Computed values

When cubic K2AgInCl6 (space group Fm-3m) is calculated with PBEsol, the VRH shear modulus G is 9.28 GPa, the Hill-averaged Young's modulus is 25.52 GPa, the elastic stiffness coefficient c11 is 57.03 GPa, the elastic stiffness coefficient c12 is 22.29 GPa, the elastic stiffness coefficient c44 is 5.94 GPa and the VRH Poisson's ratio is 0.374.